crystal  space group  functional  result
CaPbF₆  Fm3̄m  r2SCAN0  cell volume per atom 19.7 Å³ per atom
KSnI3  R-3  HSE06 hybrid DFT  calculated bandgap energy 3.32 eV